* bare Mo(110), band of the wag of H bonded to Mo and Si (one mode per cell) at the reacting site before the step SiH2* → SiH* + H* (earlier: SiH4 dissociates at its bond to H, then the fragment gives H to the face), 1.1 nm² cell: rev-vdW-DF2 (remark: not checked against measurements) absolute IR intensity A per cell (E-field perpendicular to the surface) 0.0 km/mol
* (2×1)-reconstructed Si(100) surface with each dimer atom capped by a single H, band of the C-C stretch of CH3 bonded to C (mixed with the rock of CH3 bonded to C; the 2nd highest in wavenumber of 3 such; one mode per cell) at the reacting site after the step Si-H* + Mo(NtBu)2(NMe2)2 → Si-Mo(NtBu)2(NMe2)* + HNMe2, lateral cell size 1.2 nm²: DFT-PBEsol (remark: not checked against measurements; the product may have lower forms) absolute IR intensity A per cell (E-field perpendicular to the surface) 0.2 km/mol
* amorphous SiO2 with a surface OH density of 4.1 nm⁻², band of the Si-O stretch of OH bonded to Ru and Si (mixed with the Si-O stretch of OH bonded to Si; one mode per cell) at the reacting site before the step O-H* + O-Ru(C5H5)* → (O)2Ru* + CpH (earlier: RuCp2 binds at O-H and loses Cp as CpH), lateral cell size 1.5 nm²: rev-vdW-DF2 (remark: not checked against measurements; one small patch, and a learned potential made the glass) absolute IR intensity A per cell (E-field perpendicular to the surface) 9.6 km/mol
* amorphous InGaZnO4 with 6.9 OH per nm², band of the O-H stretch of OH bonded to Ga and W (one mode per cell) at the reacting site after the step O-WF5* + H2O → O-WF4(OH)* + HF (earlier: WF6 binds at O-H and loses F as HF), 1.2 nm² cell: r2SCAN+rVV10 (remark: not checked against measurements; one small patch, and a learned potential made the glass; the product may have lower forms) absolute IR intensity A per cell (E-field perpendicular to the surface) 59 km/mol